* Rb3K3OTe2 in Fmm2: PBEsol (remark: without LO-TO splitting) highest zone-center phonon frequency 319 cm-1
* ordered Hg$_{0.2}$Mg$_{0.8}$Se$_{0.8}$Te$_{0.2}$ in Imm2: HSE06 (remark: without LO-TO splitting) highest zone-center phonon frequency 313 cm-1
* KLi$_{2}$S$_{4}$Sb in I$\bar{4}$2m, under +1.5% shear between [110] and [001]: PBEsol (remark: without LO-TO splitting) highest zone-center phonon frequency 373 cm-1
* GeIn4STe6 in P-3m1: r2SCAN+rVV10 (remark: without LO-TO splitting) highest zone-center phonon frequency 201 cm-1